At the LAK on r2SCAN geometries level, an O atom (bonded to 1 In, 1 Ga and 2 Zn at 1.84 to 2.21 Å) in a-In–Ga–Zn–O with cation ratio In:Ga:Zn = 3:2:1 (defect-free, quenched sample 3) (remark: such values missed their lab check; a learned potential made the glass) shows a ¹⁷O quadrupolar coupling constant C_Q of 1.85 MHz. At the r2SCAN with semicore states level, an O atom (bonded to 3 In and 1 Zn at 2.00 to 2.59 Å) in a-In–Ga–Zn–O with cation ratio In:Ga:Zn = 2:1:3 (defect-free, quenched sample 6) (remark: such values missed their lab check; a learned potential made the glass; the sign means little, as η is near 1) shows a ¹⁷O quadrupolar coupling constant C_Q of 2.98 MHz. According to r2SCAN on r2SCAN+rVV10 geometries, a Si atom (in F2Si; bonded to 2 F, and to O and Si of the surface) of reacted SiF2 (turned into F2HOSi (with OH from the slab, on Si)) on (2×1)-reconstructed Si(100) surface with one Si–OH and one Si–H per dimer, all Si–OH on the same side of the row (coverage 0.85 per nm²) (remark: the surface is metastable, as it has a lower form; other products may be lower) has a ground-state QTAIM charge of Si of 2.29 e, a q_Bader(Si) with the core hole (hole charge included) of 2.13 e and a number of electrons gained by the adsorbate on core-hole formation from Bader analysis, which overestimates the charge transfer of 0.93. At the r2SCAN+rVV10 level, ZnEt2 adsorbed on bare GaP(110) (coverage 0.80 per nm², intact) (remark: at best metastable, as a reacted form is lower in r2SCAN+rVV10) shows a net atoms-in-molecules (Bader) charge on the adsorbate of 0.01 e and an adsorption-induced change in vacuum level, ΔE_vac of -0.52 eV. According to r2SCAN, an O atom (bonded to 3 Ga; 3.60 Å from the defect) at an O vacancy holding one H (charge +1; as H on metal; the missing O was bonded to 1 In and 2 Ga; nearest metals Ga at 1.7 Å, Ga at 1.8 Å, In at 2.6 Å, Ga at 3.3 Å and In at 3.7 Å) in amorphous indium gallium oxide with an atomic In:Ga ratio of 1:5 (remark: such values missed their lab check; a learned potential made the glass) has a ¹⁷O quadrupolar coupling constant C_Q of 5.51 MHz and a ηQ of 0.59. At the ωB97M-V//ωB97X-D3(BJ) level, gaseous AsMe2(NHtBu) (name: (tert-butylamino)dimethylarsine) shows a N 2p character of the orbital vacated on vertical ionization of 68 %, a C 2p character of the orbital vacated on vertical ionization of 16 %, an As 4p character of the orbital vacated on vertical ionization of 6 % and a √⟨r²⟩ of the orbital emptied upon vertical ionization of 1.7 Å. According to r2SCAN, the complex formed by a vacant arsenic site and gallium-site silicon in CuAu-I ordered In0.5Ga0.5As in P-4m2, No. 115 (In and Ga in alternate (001) planes (the real alloy is mostly random), charge 0, Cs symmetry, local vibrational mode: the 3rd highest of 3) (remark: may lie within the host's longitudinal optical band) has a Δω_harm (²⁸Si→³⁰Si at defect Si) of -5.5 cm⁻¹. At the HSE06 level, Ca/Ta co-substituted Hf0.5Zr0.5O2 (monoclinic, P21/c) with cation fractions of 6.25% and 12.5%, respectively (stress-free, one quasi-random Hf13Zr13Ta4Ca2O64 cell) (remark: not checked against measurements) shows an average high-frequency dielectric constant ε∞ of 4.41. According to r2SCAN+rVV10, an N atom (bonded to 2 C and Si) of intact adsorbed SiH(NMe2)3 on fluorinated monoclinic HfO2(-111), with 18.3 F per nm² (coverage 0.76 per nm²) (remark: the surface is metastable, as it has a lower form; a bond of the surface opens) has a distance from N to its nearest bonded C neighbour of 1.45 Å, a largest bond length d(N–C) of 1.46 Å, a bond length d(N-Si) of 1.70 Å and a vertical distance above the highest heavy atom of the adsorbate-free surface of 4.5 Å. According to r2SCAN+rVV10//rev-vdW-DF2, Ru(C6H6)(tmm) adsorbed on Ru(0001) precovered with 7.5 NH per nm² (1.59 nm² cell, tmm: trimethylenemethane) (remark: the same calculation in rev-vdW-DF2 missed its lab check on clean surfaces; the layer has a lower arrangement that the search missed) has an adsorption energy ΔE_ads (exothermic negative) of -1.32 eV and an adsorption energy difference from the bare surface (positive if weaker) of 0.77 eV. According to HSE06, Ta on Hf's site next to interstitial H in HfZrO4 in Pc (polar orthorhombic phase, Hf and Zr in alternate (001) planes, charge -1, spin 1/2, about C1 symmetry, nucleus: Zr with 7 O at 2.03 to 2.27 Å, 3.42 Å from the atom with the most spin) has an integrated spin magnetization in the atom's Voronoi volume of 0.009 electrons, an atomic s spin population ρs (PAW sphere) of 0.003 electrons and a d-orbital spin population in the atom's PAW sphere of 0.007 electrons. At the DD-PBE0 on HSE06 geometries level, the complex formed by zirconium-site yttrium and oxygen-site nitrogen in monoclinic zirconium oxide (charge +3, spin 1/2, on the O site with 3 Zr at a mean 2.09 Å, about C1 symmetry, nucleus: Zr with 7 O at 2.02 to 2.31 Å and 1 N at 2.62 Å, 2.62 Å from the atom with the most spin) (remark: the isotropic part lacks core polarization) shows a Zr-91 spin-dipolar hyperfine constant A_dip (A∥ = A_iso + 2A_dip) of -1.09 MHz. At the rev-vdW-DF2//r2SCAN+rVV10 level, the reaction Co* + 2 HCOOH(g) → Co(HCOO)2(g) + H2(g) at the added Co atom (originally bonded to 3 Co) on Co(0001) with a single adatom (1.31 nm² cell) (remark: not checked against measurements) shows an overall ΔE per removed atom of 0.97 eV. According to ωB97X-D3(BJ), the pre-reaction complex of the gas-phase protolysis AlF3 + (CH3)3CNH2 → Al((CH3)3CNH)F2 + HF (singlet) has an interatomic distance R(Al-F) for the bond cleaved during the reaction of 1.67 Å, a Mayer bond order (MBO) of the Al–F bond cleaved during the reaction of 1.05, an interatomic distance R(H-N) for the bond cleaved during the reaction of 1.02 Å, a Mayer bond order (MBO) of the H–N bond cleaved during the reaction of 0.94, an Al–N distance (bond formed in the reaction) of 1.99 Å and an Al-N Mayer bond order (bond formed by the reaction) of 0.62. According to LAK on r2SCAN geometries, an In atom (bonded to 6 O at 2.09 to 2.49 Å) in a-In–Ga–Zn–O with cation ratio In:Ga:Zn = 10:1:1 (defect-free, quenched sample 6) (remark: such values missed their lab check, which had only other elements; a learned potential made the glass) has a QCC C_Q for In-115 of 253 MHz. According to r2SCAN+rVV10, a shorted thin-film capacitor of wurtzite-structured Ga0.67Sc0.33N(0001) with Hf-terminated HfN(111) as top and bottom electrodes (8 cation planes thick, ordered alloy with zigzag chains of the rarer cation, rock-salt HfN strained to fit the film, single domain, planes counted from the interface that the polarization points away from) (remark: not checked against measurements; an interface reacted) has an out-of-plane polar off-centering of cations relative to anions in cation plane 1 of 1.76 Å, an out-of-plane polar off-centering of cations relative to anions in cation plane 2 of 0.60 Å, an out-of-plane polar off-centering of cations relative to anions in cation plane 3 of 0.58 Å, an out-of-plane polar off-centering of cations relative to anions in cation plane 4 of 0.58 Å, an out-of-plane polar off-centering of cations relative to anions in cation plane 5 of 0.60 Å and an out-of-plane polar off-centering of cations relative to anions in cation plane 6 of 0.60 Å. According to HSE06-D3//r2SCAN+rVV10, GeH4/H:4H-SiC(0001), with each top-layer Si bonded to a single H (coverage 1.02 per nm², intact) (remark: not checked against measurements) has an adsorbate binding energy Eb (more negative = stronger binding) of -0.23 eV. According to r2SCAN ΔSCF on r2SCAN+rVV10 geometries, a surface O atom (bonded to H and Al, and to Ta of the adsorbate; level with the adsorbate-free surface's top heavy atom) beside intact adsorbed Ta(NtBu)(NEt2)3 on amorphous Al2O3 with 7.2 OH per nm² (coverage 0.45 per nm²) (remark: its lab check passed, but had no case like this; one small patch, and a learned potential made the glass; the surface is metastable, as it has a lower form; at best metastable, as a reacted form is lower) has a BE(O 1s) relative to E_vac of the surface prior to adsorption (single-line experimental calibration) of 536.65 eV, an EB(O 1s) − EB(substrate O 1s) of 0.62 eV, an initial-state term of ΔEB(O 1s) relative to the substrate line of 0.30 eV and a final-state relaxation term in BE(O 1s) − BE(substrate O 1s) of 0.32 eV. At the HSE06 level, Al on Y's site next to interstitial O in cubic Y2O3 in Ia-3 (in its lowest form at each charge) (remark: not checked against measurements) shows a lowest principal value of the elastic dipole tensor for q = -2, EF = E_VBM (positive = expansive) of 0.6 eV, an elastic dipole tensor, middle principal component, q = -2, EF at VBM, positive if the defect expands the lattice of 2.7 eV and a largest eigenvalue of the defect force-dipole tensor at charge -2, with the Fermi level at the valence band edge (positive when the defect expands the lattice) of 16.1 eV. At the RPBE level, a C adatom on Au(111) (remark: not checked against measurements) shows an E_ads (vs. isolated atom, negative = bound) of -4.135 eV. At the r2SCAN molecular dynamics level, the recoil ejection of Si from the surface of reconstructed β-Si3N4(0001) without any termination (kick 25° from the outward normal at a random open azimuth to the Si atom, which has 3 Si-N bonds to the surface and lies 0.66 Å below the highest atom, 1.50 nm² cell at 0 K, one trajectory after a recoil of 19.74 eV, the departing fragment being the kicked atoms with any ligands that hung on them, less any that have broken away) shows a magnetic moment within the departing fragment's atomic spheres at 44.63 fs of 0.31 μB, a magnetic moment within the departing fragment's atomic spheres at 58.71 fs of 0.06 μB, a magnetic moment within the departing fragment's atomic spheres at 76.83 fs of 0.01 μB and a magnetic moment within the departing fragment's atomic spheres at 93.91 fs of 0.21 μB. According to HSE06-D3(BJ)//r2SCAN+rVV10, the reaction O-Si(OEt)3* + N2H4 → O-Si(OEt)2(NHNH2)* + EtOH (co-reactant's ligand exchange; following O-H* + Si(OEt)4 → O-Si(OEt)3* + EtOH; the grafted Si is bonded to one O of the surface) on α-cristobalite SiO2(101) with a single-silanol density of 4.9 nm⁻² (1.63 nm² cell) (remark: not checked against measurements) has an energy change on reactant adsorption (adsorbed minus separated) of -0.87 eV, an energy of the separated products relative to the separated reactants of 0.49 eV, a reaction energy ΔE at the best site sampled, with reactants and products at infinite separation of 0.36 eV, an E(adsorbed products before desorption) − E(separated reactants) of -0.06 eV and a desorption energy of the gaseous byproduct of 0.56 eV. According to r2SCAN, germanium monotelluride (GeTe) in R3m, No. 160 (polar rhombohedral structure, in shear on (11-20) along [-1101], other stresses relaxed) (remark: this method missed its lab check; the structure may change to another form before the highest stress) has a theoretical shear strength at the first true-stress peak of 2.72 GPa and a theoretical shear strength normalised by the shear modulus of 0.072. According to binary-encounter-Bethe (BEB) theory on G0W0 levels//ωB97X-D3(BJ), gaseous GaMe2(dmae) (name: (2-dimethylaminoethoxo)dimethylgallium) (remark: not checked against measurements) has an electron energy at the ionization cross section maximum of 77 eV.